First-principles data

Task: estimate the r2SCAN result for cobalt impurity at the (11-21)[1-100] symmetric tilt boundary in hexagonal close-packed ruthenium (areal solute density 1/0.84 nm⁻²) (remark: this method missed its lab check).
Answer: solute segregation energy to the lowest-energy site from a substitutional site in bulk Ru (negative if bound) -0.39 eV

Task: estimate the PBEsol result for Ti-doped Ru(0001)/bcc Ta(110) coincidence interface (interfacial solute density of one atom per 0.76 nm², 6:5 surface cells in coincidence at 19.5°, tantalum layer strained by 0.2% and -1.8%) (remark: not checked against measurements; an idealized interface, with no sites tried inside the Ta).
Answer: solute segregation energy to the lowest-energy site from a substitutional site in bulk Ru (negative if bound) -0.23 eV